Formula & Symmetry & System & Method & Result \\
\hline
RhPd$_4$(10$\bar{1}$1) surface & R$\bar{3}$m, No. 166 & 9.4 Å film & PBEsol & density of states within about 0.2 eV of the Fermi level 2.005 states/eV per atom \\
Mg$_3$Zr$_4$ & I4/mmm, No. 139 & - & r2SCAN & density of states within about 0.2 eV of the Fermi level 0.649 states/eV per atom \\
Mg$_3$Y$_3$PtPd$_2$ & P$\bar{6}$2m, No. 189 & - & HSE06 & density of states within about 0.2 eV of the Fermi level 0.575 states/eV per atom \\
MgSc$_3$Pd$_2$ & P4/mmm, No. 123 & - & PBEsol & density of states within about 0.2 eV of the Fermi level 0.840 states/eV per atom; shear modulus (Hill average) 37.51 GPa; Young's modulus (Hill average) 97.36 GPa; elastic constant C11 143.4 GPa; elastic constant C12 76.22 GPa; elastic constant C13 59.27 GPa \\